Computed values

amorphous InZnO_x (In/Zn = 5/1), O atom (bonded to 3 In and 1 Zn; 2.83 Å from the defect) at interstitial H (charge -1; as H on metal; nearest metals Zn at 1.7 Å, In at 1.9 Å, In at 2.3 Å, In at 3.1 Å and In at 3.4 Å) by r²SCAN (remark: not checked against measurements; a learned potential made the glass; usually not the lowest form at this charge; without the cell's charged background, about 0.2 eV higher per unit of positive charge; with the core hole its sign may differ) -> O 1s binding energy shift in the initial-state approximation, relative to the O mean in the pristine film 0.24 eV, initial-state chemical shift of the O 1s XPS binding energy from the same atom's defect-free value -0.06 eV
amorphous indium gallium zinc oxide with an atomic ratio of In:Ga:Zn = 1:3:6, O atom (bonded to 2 Ga and 1 Zn; 3.60 Å from the defect) at interstitial H (charge -1; as a hydroxyl; nearest metals Zn at 2.4 Å, In at 2.6 Å, Ga at 2.6 Å, Ga at 2.6 Å and Zn at 2.7 Å) by LAK on r2SCAN geometries (remark: such values missed their lab check; a learned potential made the glass; metals trap two of the electrons, and in HSE06 such forms are almost never as stable as charge +1) -> ¹⁷O quadrupolar coupling constant C_Q 4.89 MHz
α-cristobalite SiO2(101) surface with 4.9 single silanol groups per nm², band of the umbrella of CH3 bonded to Si (3 modes per cell) at the reacting site before the step O-SiMe3* + SiH2Cl2 → O-SiH2Cl* + SiMe3Cl (earlier: SiMe3(NMe2) binds at O-H and loses NMe2 as HNMe2), slab model with a cell area of 1.6 nm² by r2SCAN+rVV10 (remark: not checked against measurements) -> integrated IR absorption intensity per cell, polarised along the surface normal 19 km/mol
amorphous indium gallium zinc oxide with an atomic ratio of In:Ga:Zn = 2:1:2, O atom (bonded to 2 In and 1 Ga; 3.16 Å from the defect) at an O vacancy (charge +2; the missing O was bonded to 1 In, 1 Ga and 1 Zn; nearest metals Ga at 1.9 Å, Zn at 2.0 Å, In at 2.6 Å, Ga at 3.3 Å and Ga at 3.3 Å) by r²SCAN (remark: such values missed their lab check; a learned potential made the glass; includes a lasting rearrangement of the glass) -> ¹⁷O quadrupolar coupling constant C_Q 5.09 MHz, EFG tensor asymmetry 0.51
zinc monosulfide (ZnS) in P63mc, wurtzite-type, stretched along [2-1-10] with transverse and shear stresses relaxed to zero by GGA-PBEsol (remark: the same calculation in r2SCAN missed its lab check) -> theoretical tensile strength, taken at the first true-stress peak 11.5 GPa
*CHCCHCHO + *O → *CHCCHCO + *OH on Rh(100) by harmonic transition-state theory on r2SCAN+rVV10//rev-vdW-DF2 (remark: the same calculation in rev-vdW-DF2 missed its lab check on barriers) -> log10 of the forward reaction rate per site in s⁻¹ at unit coverages and 200 °C -2.3, log10 of the forward reaction rate per site in s⁻¹ at unit coverages and 300 °C 0.4, log10 of the forward reaction rate per site in s⁻¹ at unit coverages and 400 °C 2.3, log₁₀(k_−1/s⁻¹), reverse step, per site with θ = 1 for each reacting adsorbate, T = 300 °C 0.2
hafnon (hafnium(IV) silicate), iron at the hafnium position (FeHf), minimum-energy configuration at every charge state by r²SCAN (remark: not checked against measurements) -> ΔV_rel (q = -1, EF = EV) -2.4 Å3, V_rel (q = -1, EF = CBM) -6.4 Å3
solid V(S2CNEt2)2O, crystalline molecular solid, P21/c symmetry, primitive-cell Z = 4 by r2SCAN+rVV10//rev-vdW-DF2 (remark: the same calculation in rev-vdW-DF2 missed its lab check on differences between like compounds) -> electronic sublimation energy (no vibrational corrections) 177.5 kJ/mol, subl. enthalpy (298 K, ΔE_static − 2RT approximation) 172.5 kJ/mol
a single Mo adatom at a close-packed step of Nb(110) by transition-state theory on PBEsol (remark: the same calculation in r2SCAN+rVV10 missed its lab check on barriers; the adatom is metastable, as it's lower once it enters or rearranges the surface) -> Γ_hop per path for step descent at 25 °C 3.9e-16 s⁻¹, Γ_hop per path for step descent at 100 °C 1.5e-10 s⁻¹, Γ_hop per path for step descent at 250 °C 0.00033 s⁻¹, Γ_hop per path for step descent at 400 °C 1.1 s⁻¹
monoclinic gallium sesquioxide, interstitial arsenic (As_{i}), defect charge +5, concentration 1e20 cm⁻³, carrier-phonon scattering not included by PBEsol (partly with r2SCAN force constants) + T-matrix and Boltzmann transport (remark: the same calculation in r2SCAN missed its lab check on dopants that give free carriers; the defect's scattering is probably a little low; the longest shear waves are probably too slow) -> average rate of phonon scattering by defects at 1 THz from bond-stiffness changes alone 3.4 ns⁻¹
reaction Al(CH3)2Cl* → Al(CH3)2* + Cl* on Al-terminated θ-CuAl2(001) precovered with 2.2 Me-amd per nm², 1.83 nm² cell, Me-amd: N,N'-dimethylacetamidinate by optB88-vdW//rev-vdW-DF2 (remark: the same calculation in rev-vdW-DF2 missed its lab check on clean surfaces' barriers; the layer rearranges into a lower form than its reference; the layer has a lower arrangement that the search missed; counts from the reactant's rearranged layer; the top may be too high, as its layer is in a higher form than the reactant's) -> ETS − EIS, with the adsorbed reactant as initial state 0.46 eV
Pca2₁ HfO2 with 12.5% Ce on the cation sites, +2% biaxially strained (001) film, disorder represented by a single Hf28Ce4O64 SQS, concerted polarization flip, polar and spacer layers exchanging roles by r²SCAN (remark: the same calculation in r2SCAN+rVV10 missed its lab check; real films switch at far lower fields) -> forward-switching intrinsic Ec, from the steepest gradient of the energy–polarization path 15.9 MV/cm, intrinsic coercive field from the maximum slope of the switching path, backward 19.6 MV/cm
gas-phase oxidative addition NbCp(CO)3 + CH3CH2I → Nb(C2H5)CpI(CO)3 by ωB97X-D3(BJ) -> partial charge on the product's niobium atom (Hirshfeld scheme) 0.39 e
fluorine-passivated α-Al2O3(0001) with 10.2 fluorine atoms per nm², reaction Al* + 3 F* + CH3SH(g) → Al vacancy + AlF2(SCH3)(g) + HF(g) at a top Al atom (originally bonded to 3 F and 3 O), 1.37 nm² supercell with the surface rebuilt by r2SCAN+rVV10 (remark: this method missed its lab check on which materials etch; the surface has many rebuilt forms, and lower ones may exist) -> overall energy of reaction per atom etched 5.52 eV
zinc monoxide (ZnO) in P63mc, wurtzite, uniaxial strain perpendicular to the (11-20) plane, in-plane lattice parameters fixed by r²SCAN -> σ_true at 18% tensile strain 26.3 GPa
aqueous-phase scission of the germanium–silicon bond in Ge(OH)F2-SiH3 (a molecular model for SiGe) by the OH⁻ ion, 3 extra explicit H2O, [etchant] = 1 M, associative pathway by ωB97M-V/SMD//B3LYP-D4 (remark: this method missed its lab check; ωB97M-V's barriers for Ge and SiGe are far above those from measured etch rates) -> gas-phase electronic term ΔE‡_gas of the Gibbs energy of activation at 25 °C 142.4 kJ/mol, continuum solvation contribution to ΔG‡ at 25 °C 20.9 kJ/mol, zero-point correction to the Gibbs free energy barrier at 25 °C -10.8 kJ/mol, thermal enthalpy part of the Gibbs energy barrier at 25 °C -0.7 kJ/mol, entropic barrier −TΔS‡ at 25 °C -0.3 kJ/mol
amorphous indium gallium zinc oxide with an atomic ratio of In:Ga:Zn = 2:1:3, O atom (bonded to 1 Ga and 3 Zn at 1.87 to 2.10 Å), quenched structure 3, no defects by r²SCAN (remark: such values missed their lab check; a learned potential made the glass) -> ¹⁷O quadrupolar coupling constant C_Q -2.70 MHz, EFG tensor asymmetry 0.55
MoC in P-6m2, K migration by the vacancy mechanism, on Mo's site, paired with a vacancy of Mo, rich limits set by the pure elements or spontaneous vacancies, ignoring other compounds by PBEsol on r2SCAN geometries (remark: the same calculation in r2SCAN missed its lab check; diffusion in real samples may be far faster) -> activation energy of diffusion with equilibrium vacancies, Mo-rich 7.81 eV, activation energy of diffusion with equilibrium vacancies, C-rich 7.36 eV
amorphous indium gallium zinc oxide with an atomic ratio of In:Ga:Zn = 3:2:1, In atom (bonded to 6 O; 2.61 Å from the defect) at interstitial H (charge -1; as a hydroxyl; nearest metals In at 2.5 Å, In at 2.6 Å, Ga at 2.6 Å, In at 2.6 Å and In at 2.8 Å) by r²SCAN (remark: not checked against measurements; a learned potential made the glass; it may ionize in a larger cell; metals trap two of the electrons, and in HSE06 such forms are almost never as stable as charge +1; without the cell's charged background, about 0.2 eV higher per unit of positive charge; with the core hole its sign may differ) -> In 1s binding energy shift in the initial-state approximation, relative to the In mean in the pristine film -0.61 eV, initial-state chemical shift of the In 1s XPS binding energy from the same atom's defect-free value -0.15 eV
HfO2 (amorphous, 6.7 surface F per nm²), Al atom (bonded to 3 Cl, and to F of the surface) of intact adsorbed AlCl3, surface coverage 0.84 nm⁻² by r2SCAN ΔSCF on r2SCAN+rVV10 geometries (remark: its lab check passed, but had no case like this; one small patch, and a learned potential made the glass; the surface is metastable, as it has a lower form; its calibration, in a metal, may not carry over) -> BE(Al 2p3/2) relative to E_vac of the surface prior to adsorption (single-line experimental calibration) 81.79 eV
isolated Pb adatom on single-layer MoTe2 by transition-state theory on r2SCAN+rVV10 (remark: this method missed its lab check on barriers; the prefactor is assumed, and may be tenfold off) -> jump rate per path along the easiest diffusion direction at 25 °C 5e+10 s⁻¹, jump rate per path along the easiest diffusion direction at 100 °C 1.6e+11 s⁻¹
ruthenium monosilicide (RuSi) in Pm-3m, platinum at the ruthenium position (PtRu) by PBEsol on r2SCAN geometries (remark: not checked against measurements; may not be converged with the cell's size) -> dissolution energy of Pt with elemental bulk Pt and Ru as reference states 1.25 eV
surface reaction NH3* → NH2* + H* over Ir(211) in the presence of 1.6 adsorbed acac groups per nm², 1.82 nm² cell, acac: acetylacetonate by harmonic transition-state theory on RPBE//rev-vdW-DF2 (remark: the layer has a lower arrangement that the search missed; counts from the reactant's rearranged layer; the search may have missed a lower arrangement of the layer; any barrier to entering the layer is left out) -> log10 of the reactive sticking coefficient at 300 °C, neglecting site blocking by the layer -4.8
Cl/Si(100)-(2×1) at 1 ML, one Cl on every dimer atom, with 6.8 per nm² of the Cl exchanged for F, one impact of a neutral 25 eV Ar atom, incidence normal to the surface, impact site 0.1 Å from the uppermost Si atom, passing 0.59 Å from F sitting 1.5 Å above the top and 0.10 Å from Si sitting at the top, target at 0 K, depths relative to the host's topmost atom, positive down by r2SCAN molecular dynamics (remark: one trajectory, not a mean) -> kinetic energy carried by the projectile 1.2 fs into the trajectory 25.01 eV, kinetic energy carried by the projectile 7.1 fs into the trajectory 24.86 eV, kinetic energy carried by the projectile 13 fs into the trajectory 23.14 eV, kinetic energy carried by the projectile 20.4 fs into the trajectory 12.52 eV, kinetic energy carried by the projectile 30.5 fs into the trajectory 6.29 eV, kinetic energy carried by the projectile 43.4 fs into the trajectory 4.02 eV
elemental ruthenium (Ru) in P63/mmc, cobalt on a ruthenium site at a coherent twin boundary (CTB) on (10-11) by r²SCAN -> Bader charge of Co on the tighter site in the fault plane 0.15 e, Co nearest-neighbour distance at the tighter fault-plane site 2.493 Å, Bader charge on Co in the bulk-like region far from the fault 0.19 e, dNN(Co) far from the fault 2.627 Å, relaxation volume Ω_rel in the bulk-like region distant from the fault -2.3 Å3
HfF4(100) carrying one additional HfF4 formula unit, reaction Hf(Me2amd)2* + F* + H(Me2amd)(g) → Hf(Me2amd)3* + HF(g) (Me2amd = N,N'-dimethylacetamidinate) at the added Hf atom (originally bonded to 6 F), in-plane supercell area: 1.52 nm2 by rev-vdW-DF2//r2SCAN+rVV10 (remark: not checked against measurements; a state may be metastable) -> ligand uptake energy (negative = exothermic) 0.32 eV
amorphous InGaO_x (In/Ga = 1/5), O atom (of a hydroxyl; neighbours Ga at 1.87 Å (which has 5 O), Ga at 2.14 Å (5 O); H at 0.971 Å; 0.97 Å from the defect) at interstitial H (charge -1; as a hydroxyl; nearest metals Ga at 2.3 Å, Ga at 2.8 Å, Ga at 2.8 Å, Ga at 2.8 Å and Ga at 3.2 Å) by r2SCAN ΔSCF (remark: a learned potential made the glass; the structure isn't a minimum in HSE06; metals trap two of the electrons, and in HSE06 such forms are almost never as stable as charge +1; without the cell's charged background, about 0.2 eV higher per unit of positive charge) -> EB(O 1s) − ⟨EB(O 1s, defect-free film)⟩ 1.04 eV
tantalum(III) nitride (TaN) in P-62m, tin at the tantalum position (SnTa), most stable of the symmetry-inequivalent sites by r²SCAN (remark: not checked against measurements; may not be converged with the cell's size) -> dissolution energy of Sn with elemental bulk Sn and Ta as reference states 4.21 eV
rutile-structured SnO2(110) after surface fluorination to 9.3 F/nm², ligand transfer F* + SiHCl(CH3)2 → Cl* + SiHF(CH3)2, which hands Cl to a top Sn atom (originally bonded to 5 O and 1 F), in-plane supercell area: 1.29 nm2 by HSE06-D3(BJ)//r2SCAN+rVV10 (remark: not checked against measurements; sensitive to the slab's thickness) -> reactant adsorption energy before reaction (negative means binding) -0.52 eV, reaction energy from the separated reactants to the separated products -0.68 eV, ΔE from separated reactants to adsorbed products, prior to desorption -1.21 eV, desorption energy of the product molecule 0.53 eV
non-crystalline MgSiO3, one triplet O2 molecule by transition-state theory on PBE0-D3(BJ) on r2SCAN+rVV10 geometries (remark: not checked against measurements; a learned potential made the glass; the search can miss sites where the gas takes an electron or reacts; uncertain by an order of magnitude or more; a real film may be far more permeable; in some cells a lower path may be missing, or counted from a lower form of the glass, or the gas is partly an ion, which semilocal DFT favours) -> log10 of the permeability coefficient in mol/(m·s·Pa) at infinite dilution and 25 °C, median over 5 simulation cells -65.8, log10 of the permeability coefficient in mol/(m·s·Pa) at infinite dilution and 200 °C, median over 5 simulation cells -47.2, log10 of the permeability coefficient in mol/(m·s·Pa) at infinite dilution and 400 °C, median over 5 simulation cells -37.8, log10 of the permeability coefficient in mol/(m·s·Pa) at infinite dilution and 900 °C, median over 5 simulation cells -28.1
rutile TiO2 supercell (16 formula units) with 3 Sb and 1 Li substituting for Ti atoms, minimum-energy configuration among those tried, relaxed to σ = 0, SG C2, ideal rutile axes a ≤ b, one domain, 0 K, constant strain by r2SCAN+rVV10 with PBEsol's Born charges and ε∞ (remark: this method missed its lab check; the rutile cell can't hold a distortion that may lower it; functionals disagree over twofold along one direction; undoped rutile TiO2 comes out much too soft) -> smallest eigenvalue of the static dielectric tensor 61.8, middle eigenvalue of the static dielectric tensor 88.0, largest eigenvalue of the static dielectric tensor 174
a free-standing (101) film of 6 cation layers cut from tetragonal (P42/nmc) Hf0.5Zr0.5O2, indexed on a 3.6 × 3.6 × 5.2 Å cell, Hf and Zr in alternate planes, 1×2 cell, bare, doped with 1 Si for Hf per 90 Å² cell, dopants in the outermost cation layer at the face with the lower vacuum level before doping by r2SCAN+rVV10 (remark: not checked against measurements; the k-mesh can miss a band edge) -> ionisation potential at the surface with the higher vacuum level before doping 6.84 eV, ionization energy of the face with the lower pre-doping vacuum level 7.12 eV, electron affinity at the face with the higher vacuum level before doping 2.79 eV, EA, face with the lower undoped vacuum level 3.07 eV, calculated VBM–CBM gap (counting any surface states) 4.05 eV